Simulation summary

Crystal & Symmetry & System & Functional & Result \\
\hline
LaCrS$_3$ & Pnma & point defect Sb$_{\mathrm{S}}$ (next to 2 Cr), substituted fraction x = 1/24 & r²SCAN & substitutional energy 3.06 eV \\
(10$\bar{1}$0) TaAu$_5$ surface & P$\bar{6}$2m & 4.3 Å thick layer & PBEsol & work function φ 5.30 eV \\